DFT results

C₅Zr₆ in C2/m, dilute limit of Cd doping by r2SCAN meta-GGA -> heat of solution of Cd on C's site 4.07 eV, heat of solution of Cd on C's site at saturation 4.37 eV, change of volume by one atom of Cd on C's site 17.5 Å³